{"compound": "HCOOH adsorbed on (321)-oriented molybdenum after prior adsorption of 2.4 C₅H₅ groups per nm²", "system": "periodic surface cell of 1.67 square nanometres", "method": "optB88-vdW//rev-vdW-DF2", "remark": "the same calculation in rev-vdW-DF2 missed its lab check on clean surfaces; the layer has a lower arrangement that the search missed; the clean surface's cell may differ in width", "adsorption energy difference from the bare surface (positive if weaker) [eV]": 0.03}
{"compound": "Rh(C5H7O2)3 adsorbed on B-modified Rh(211) (11.2 B adatoms per nm²)", "system": "1.78 nm² cell, acac: acetylacetonate", "method": "optB88-vdW//rev-vdW-DF2", "remark": "the same calculation in rev-vdW-DF2 missed its lab check on clean surfaces; the surface itself rearranges; the clean surface was searched harder than the layer", "adsorption energy difference from the bare surface (positive if weaker) [eV]": 0.26}
{"compound": "CH₃* on hfac-precovered Ir(111) (1.9 hfac/nm²)", "system": "1.61 nm² cell, hfac: hexafluoroacetylacetonate", "method": "r2SCAN+rVV10//rev-vdW-DF2", "remark": "the same calculation in rev-vdW-DF2 missed its lab check on clean surfaces; the clean surface's cell may differ in width", "adsorption energy difference from the bare surface (positive if weaker) [eV]": 0.11}
{"compound": "N2H4 adsorbed on Ru(0001) precovered with 1.3 dmbd per nm²", "system": "1.59 nm² cell, dmbd: 2,3-dimethylbutadiene", "method": "rev-vdW-DF2", "remark": "this method missed its lab check on clean surfaces; the clean surface's cell may differ in width", "adsorption energy difference from the bare surface (positive if weaker) [eV]": 0.27}
{"compound": "adsorbed AlI₃ on the Al/Ni-terminated (110) surface of NiAl at a cyclopentadienyl precoverage of 3.7 nm⁻²", "system": "periodic surface cell of 1.64 square nanometres", "method": "RPBE//rev-vdW-DF2", "remark": "the same calculation in rev-vdW-DF2 missed its lab check on clean surfaces; an adsorbed state may be short-lived; it may split as it lands; the clean surface's cell may differ in width; it binds differently on the clean surface", "adsorption energy difference from the bare surface (positive if weaker) [eV]": 0.50}
{"compound": "Si2Cl6 adsorbed on Si-terminated C54-TiSi2(111) precovered with 3.3 (Cp) per nm²", "system": "1.82 nm² cell", "method": "rev-vdW-DF2", "remark": "this method missed its lab check on clean surfaces; the clean surface's cell may differ in width", "adsorption energy difference from the bare surface (positive if weaker) [eV]": -0.07}
{"compound": "SiH₂I₂ adsorbed on an IrSi(011) slab (axes b < a < c), Si-terminated and precovered with 7.6 Si per nm²", "system": "periodic surface cell of 1.57 square nanometres", "method": "r2SCAN+rVV10//rev-vdW-DF2", "remark": "the same calculation in rev-vdW-DF2 missed its lab check on clean surfaces; an adsorbed state may be short-lived; it may split as it lands; it binds differently on the clean surface", "adsorption energy difference from the bare surface (positive if weaker) [eV]": 0.22}
{"compound": "Co(CO)3(NO) adsorbed on Si-terminated CoSi2(111) precovered with 5.4 N per nm²", "system": "1.12 nm² cell", "method": "rev-vdW-DF2", "remark": "this method missed its lab check on clean surfaces; the surface itself rearranges; the layer rearranges into a higher form than its reference, and a lower one may exist; the layer has a lower arrangement that the search missed; may include a further rebuilding of the surface; the layer is metastable; it binds differently on the clean surface", "adsorption energy difference from the bare surface (positive if weaker) [eV]": -1.24}
{"compound": "SiH₃SiH₂ on Ni-terminated δ-Ni₂Si(100) (b < a < c setting) with 5.7 CO nm⁻² preadsorbed", "system": "periodic surface cell of 1.05 square nanometres", "method": "optB88-vdW//rev-vdW-DF2", "remark": "the same calculation in rev-vdW-DF2 missed its lab check on clean surfaces; the layer rearranges into a higher form than its reference, and a lower one may exist; a bond is so stretched that an adsorbate may be little more than its pieces", "adsorption energy difference from the bare surface (positive if weaker) [eV]": 1.06}
{"compound": "IrCl(CO)3 adsorbed on Al/Ir-terminated IrAl(110) precovered with 5.9 Cl per nm²", "system": "1.02 nm² cell", "method": "RPBE//rev-vdW-DF2", "remark": "the same calculation in rev-vdW-DF2 missed its lab check on clean surfaces; the layer rearranges into a higher form than its reference, and a lower one may exist; an adsorbed state may be short-lived; it may split as it lands", "adsorption energy difference from the bare surface (positive if weaker) [eV]": 1.48}
{"compound": "atomic H adsorbed on Co/Si-terminated CoSi(100) precovered with 1.9 (EtCp) per nm²", "system": "1.56 nm² cell", "method": "r2SCAN+rVV10//rev-vdW-DF2", "remark": "the same calculation in rev-vdW-DF2 missed its lab check on clean surfaces; the slab's lower magnetic state isn't used; the clean surface's cell may differ in width", "adsorption energy difference from the bare surface (positive if weaker) [eV]": -0.03}